{"compound": "ordered Mg₀.₅Cd₀.₂₅Zn₀.₂₅O", "space_group": "P3m1, No. 156", "system": "(112̄0) surface, 8.4 Å thick film", "method": "HSE06", "theoretical band gap [eV]": 2.98}
{"compound": "BaSrZr2O6", "space_group": "P4/mmm", "method": "PBE", "volume [Å³ per atom]": 14.8}
{"compound": "FePtNi6", "space_group": "P4/mmm", "system": "neutral Fe-on-Ni antisite (next to 8 Ni and 4 Pt), 32-atom cell", "method": "r2SCAN", "density of states within about 0.4 eV of the Fermi level [states/eV per atom]": 0.873, "spin polarisation near the Fermi level [%]": -63.96, "net spin moment of the cell [μB]": 33.38, "largest spin moment on one atom [μB]": 3.175}
{"compound": "2H-WTe2", "space_group": "P63/mmc", "system": "sheet, 4 layers", "method": "PBE+rVV10L", "electron affinity [eV]": 3.77}
{"compound": "Au₅CuNi₆", "space_group": "Pmm2, No. 25", "method": "r2SCAN", "density of states within about 0.4 eV of the Fermi level [states/eV per atom]": 0.762, "largest spin moment on one atom [μB]": 0.674}
{"compound": "BiCdClO₂", "system": "neutral Cd monovacancy in a sheet, supercell of 20 atoms", "method": "SCAN", "ionization potential [eV]": 7.02}
{"compound": "LiYAlSi2", "space_group": "Imm2", "system": "(100) surface, 4.0 Å film", "method": "PBE", "density of states within about 0.2 eV of the Fermi level [states/eV per atom]": 0.558}
{"compound": "CuO₂Sn", "space_group": "P4mm, No. 99", "system": "2D sheet, 3 ML", "method": "rev-vdW-DF2", "density of states within about 0.2 eV of the Fermi level [states/eV per atom]": 0.331}
{"compound": "tellurium (Te)", "space_group": "C2, No. 5", "method": "MACE-MPA-0+D3(BJ) (machine-learned potential)", "remark": "doubtful: it relaxed to a cell whose proportions differ from the given one's by over 8%", "bulk modulus [GPa]": 46, "experiment": "Te (P3121): bulk modulus = 23 GPa (298 K)"}
{"compound": "N₅Ti₂VZr₂", "space_group": "Immm, No. 71", "method": "PET-OMat-S (machine-learned potential)", "remark": "not the ground state", "shear modulus (Hill average) [GPa]": 129.6, "Young's modulus (Hill average) [GPa]": 329.8, "Poisson's ratio (Hill average)": 0.273, "longitudinal speed of sound in a polycrystal [km/s]": 8.155, "transverse speed of sound in a polycrystal [km/s]": 4.558, "elastic Debye temperature [K]": 687.0}
{"compound": "Hg4Te3Se", "space_group": "P-43m", "method": "PET-OMat-S+D3(BJ) (machine-learned potential)", "shear modulus (Hill average) [GPa]": 12.91, "Young's modulus (Hill average) [GPa]": 34.92, "highest zone-centre vibration of the computed cell [cm⁻¹]": 148.1, "energy of mixing from HgSe and HgTe in the F-43m structure [meV/atom]": 4.546, "Poisson's ratio (Hill average)": 0.352, "longitudinal speed of sound in a polycrystal [km/s]": 2.700}
{"compound": "antimony triselenide (Sb₂Se₃)", "space_group": "Pnma, No. 62", "system": "2D sheet, 1-layer-thick film", "method": "r²SCAN+rVV10", "remark": "doubtful: it includes the strain energy of another functional's geometry", "formation energy [eV per atom]": -0.18}
{"compound": "β-silicon carbide", "system": "(110) surface, 15.4 Å layer with hydrogen surface passivation", "method": "AM05", "remark": "doubtful: it includes the strain energy of another functional's geometry", "surface energy relative to the bulk and H2 molecules [J/m²]": -0.022}
{"compound": "ordered Ga₀.₄Al₀.₆As", "space_group": "Cm, No. 8", "system": "(112̄0) surface, 4.0 Å thick film", "method": "SCAN", "ionization potential [eV]": 5.71}
{"compound": "S₂Sb₃Sc₃SeTe₆", "system": "2D sheet", "method": "PBEsol", "mean distance to the nearest neighbour [Å]": 2.826, "height between the outermost atoms [Å]": 6.738, "lattice constant a [Å]": 6.973, "mean distance from Se to its 6 nearest neighbours [Å]": 2.912, "mean distance from S to its 6 nearest neighbours [Å]": 2.852}
{"compound": "PtRu₂", "space_group": "Immm, No. 71", "method": "r2SCAN", "formation energy [eV per atom]": 0.01}